Calculated properties

## rhombohedral Pr$_{2}$H$_{4}$S (space group #166)
HSE06 hybrid DFT results
remark: 4f levels left out
calculated direct band gap: 2.21 eV